At the r²SCAN level, the (010) surface of Rb2H2Te in C2/c (5.9 Å film) shows a CBM depth below vacuum of 0.7 eV.

At the PBEsol level, Ir₂AuSi₂ in I4/mmm shows an average volume per atom of 15 Å³ per atom.

At the r²SCAN level, a (001) surface slab of Ba₂LaO₃ (approximately 12 Å thick, indexed in the ordered unit cell, with Sr on the outermost Ba sites) shows a theoretical energy gap of 0.0 eV.

At the r²SCAN level, the (100) surface of Hf₂TiSi₂ in P4/mbm (10.1 Å thick film) shows an avg. NN distance rNN of 2.569 Å, a vertical distance between the film's topmost and bottommost nuclei of 8.913 Å and a min. internuclear distance of 2.404 Å.

According to PBEsol, a neutral Zn vacancy (V_Zn) in Ni₄Zn in R-3m (cell size N_atoms = 35) has an average outward displacement of the defect's nearest neighbors of -0.038 Å and a maximum host-atom displacement Δr_max of 0.072 Å.

According to r2SCAN+SOC, Si substituting for Al (Si_Al) in MgAu₈Al₂ in P-1 (on 1 of 6 sublattice sites) (remark: doubtful: it includes the strain energy of another functional's geometry) has a substitution energy of 1.5 eV.

At the LDA level, SnSe in P2₁/m shows an enthalpy of formation of -0.4 eV per atom. As measured, SnSe (Pnma) has a formation enthalpy of -21.5 kcal/mol (298 K).

According to r²SCAN, a neutral Zr vacancy (V_Zr) (next to 4 Ag and 8 Zr) in HfZr₄Ag in P4/mmm (cell size N_atoms = 24) has an average outward displacement of the defect's nearest neighbors of -0.065 Å and a maximum host-atom displacement Δr_max of 0.158 Å.

At the LDA level, the (100) surface of Au8InSn2 in C2/m (14.7 Å film) (remark: doubtful) shows an average DOS within approximately ±0.2 eV of the Fermi level of 0.378 states/eV per atom.

According to r2SCAN+rVV10, Ni substituting for Au (Ni_Au) (site 1 of 3) in Au₅Cu₃ in Cmmm (on 1 of 20 sublattice sites) has an average DOS within approximately ±0.4 eV of the Fermi level of 0.310 states/eV per atom.

At the vdW-DF2 level, Hf substituting for Y (Hf_Y) in Y₂ScTe₂ in P4/mbm (on 1 of 12 sublattice sites) shows a substitution energy of 1.7 eV.

At the LDA level, Si substituting for Te (Si_Te) in stannite Cu₂HgSnTe₄ (on 1 of 16 sublattice sites) (remark: doubtful: it includes the strain energy of another functional's geometry) shows a substitution energy of 1.4 eV.

At the MACE-MPA-0 (machine-learned potential) level, the (010) surface of Mg₅Rh₆Sn in Cmmm (6.6 Å thick film) shows a surface energy of 1.5 J m-2.

According to vdW-DF3-opt1, Mg₃Au₂Ag₂ in R-3m has an average DOS within approximately ±0.2 eV of the Fermi level of 0.288 states/eV per atom.

At the r²SCAN level, Sn substituting for Fe (Sn_Fe) in full-Heusler Co₂FeSi (Sn doping level: 12.5%) shows an average DOS within approximately ±0.4 eV of the Fermi level of 0.321 states/eV per atom, a spin polarization near the Fermi level of -12.29 %, a total spin moment ms of the cell of 43.98 μB and a largest atomic spin magnetic moment of 3.107 μB.

According to vdW-DF2, Cd substituting for Al (Cd_Al) in Ba₃AlO₅ in I4/mcm (on 1 of 8 sublattice sites) has a substitution energy of 8.2 eV.